First-principles data

TaS₂, two-dimensional (2D) nanosheet, bilayer, parallel stacking, S over S; rev-vdW-DF2; work function 6.15 eV